First-principles data

## Pt/Cu(100) (single adatom, 3% biaxial compression)
transition-state theory on r2SCAN+rVV10 results
remark: not checked against measurements; the prefactor is assumed, and may be tenfold off
rate per path of exchange with a surface atom (25 °C): 1.1e-05 s⁻¹
rate per path of exchange with a surface atom (100 °C): 0.034 s⁻¹
rate per path of exchange with a surface atom (250 °C): 320 s⁻¹
rate per path of exchange with a surface atom (400 °C): 51000 s⁻¹